Computed values

Formula & Space group & Case & Method & Remark & Result \\
\hline
alpha-quartz SiO2 & P3221 & As on Si's site next to N on O's site, charge +1, spin 1/2, about C1 symmetry, nucleus: O with 2 Si at 1.60 to 1.63 Å, 2.76 Å from the atom with the most spin & r2SCAN on HSE06 geometries & - & e²qQ/h for ¹⁷O -4.91 MHz; N↑ − N↓ in the atom's Voronoi cell 0.014 electrons \\
sinoite (disilicon dinitride oxide) & - & missing O atom (VO), charge -1, spin 1/2, about C1 symmetry, nucleus: O with 2 Si at 1.63 Å, 3.64 Å from the atom with the most spin & r2SCAN on HSE06 geometries & - & e²qQ/h for ¹⁷O -4.57 MHz; N↑ − N↓ in the atom's Voronoi cell 0.039 electrons \\
alpha-Al2O3 & R-3c & interstitial Cu, charge 0, spin 1/2, about C1 symmetry, nucleus: O with 4 Al at 1.84 to 2.10 Å and 1 Cu at 2.35 Å, 2.1 Å from the atom with the most spin & DD-PBE0 on HSE06 geometries & this charge is never the stable one; the sign means little, as η is near 1 & e²qQ/h for ¹⁷O 2.63 MHz \\
monoclinic HfO2 & P21/c & interstitial O next to interstitial O, charge -1, spin 1/2, about C1 symmetry, nucleus: O with 3 Hf at 2.03 to 2.11 Å and 1 O at 2.27 Å, 2.27 Å from the atom with the most spin & r2SCAN on HSE06 geometries & this charge is never the stable one & e²qQ/h for ¹⁷O 2.02 MHz; N↑ − N↓ in the atom's Voronoi cell 0.029 electrons \\
monoclinic zirconium oxide & - & C at an interstitial site (C$_\text{i}$), charge -1, spin 1/2, about C1 symmetry, nucleus: O with 3 Zr at 2.06 to 2.10 Å, 3.58 Å from the atom with the most spin & r2SCAN on HSE06 geometries & this charge is never the stable one & e²qQ/h for ¹⁷O -0.93 MHz; N↑ − N↓ in the atom's Voronoi cell 0.020 electrons \\
anatase TiO2 & I41/amd & Al on Ti's site, charge +1, spin 1, about Cs symmetry, nucleus: O with 3 Ti at 1.91 to 2.00 Å, 2.73 Å from the atom with the most spin, mean of 2 alike & PBEsol on HSE06 geometries & a lower, rearranged state exists; the sign means little, as η is near 1 & e²qQ/h for ¹⁷O -0.92 MHz \\
hafnon (hafnium orthosilicate) & - & missing O atom next to N substituting for O (VO–NO), charge +2, spin 1/2, about Cs symmetry, nucleus: O with 1 Si at 1.63 Å and 2 Hf at 2.14 to 2.19 Å, 2.95 Å from the atom with the most spin, mean of 2 alike & PBEsol on HSE06 geometries & the sign means little, as η is near 1 & e²qQ/h for ¹⁷O -2.40 MHz \\
bixbyite indium sesquioxide & Ia$\bar{3}$, no. 206 & interstitial O next to Si substituting for In (O$_\text{i}$–Si$_\text{In}$), charge +2, spin 1/2, on the In site with 6 O at a mean 2.19 Å, about C1 symmetry, nucleus: O with 1 O at 1.32 Å and 1 Si at 1.87 Å, part of the defect and with the most spin & DD-PBE0 on HSE06 geometries & the sign means little, as η is near 1 & e²qQ/h for ¹⁷O -13.6 MHz \\
IGZO & P2/m, no. 10 & H at an interstitial site next to Li substituting for Zn (H$_\text{i}$–Li$_\text{Zn}$), Ga and Zn ordered in rows, charge +1, spin 1/2, about C1 symmetry, nucleus: O with 2 Ga at 1.91 to 2.11 Å and 2 Zn at 1.97 to 2.02 Å, 2.65 Å from the atom with the most spin & r2SCAN on HSE06 geometries & - & e²qQ/h for ¹⁷O -2.15 MHz; N↑ − N↓ in the atom's Voronoi cell 0.058 electrons \\
ordered Hf$_{0.5}$Zr$_{0.5}$O$_2$ & Pc, no. 7 & C substituting for O (CO), polar orthorhombic phase, Hf and Zr in alternate (001) planes, charge +1, spin 1/2, on the O site with 2 Hf and 2 Zr at a mean 2.19 Å, about C1 symmetry, nucleus: O with 2 Hf at 2.13 to 2.23 Å and 2 Zr at 2.15 to 2.24 Å, 2.79 Å from the atom with the most spin & r2SCAN on HSE06 geometries & this charge is never the stable one & e²qQ/h for ¹⁷O -1.14 MHz; N↑ − N↓ in the atom's Voronoi cell 0.019 electrons \\
beta-Si3N4 & P63/m & C on N's site next to interstitial O, charge 0, spin 1/2, on the N site with 3 Si at a mean 1.74 Å, about Cs symmetry, nucleus: O with 1 C at 1.37 Å, part of the defect and with the most spin & r2SCAN on HSE06 geometries & - & e²qQ/h for ¹⁷O 12.6 MHz; N↑ − N↓ in the atom's Voronoi cell 0.634 electrons \\
zinc(II) oxide & - & N substituting for O next to F substituting for O (NO–FO), charge +1, spin 1/2, about Cs symmetry, nucleus: O with 4 Zn at 1.97 to 1.99 Å, 3.16 Å from the atom with the most spin, mean of 2 alike & r2SCAN on HSE06 geometries & - & e²qQ/h for ¹⁷O -0.90 MHz; N↑ − N↓ in the atom's Voronoi cell 0.054 electrons \\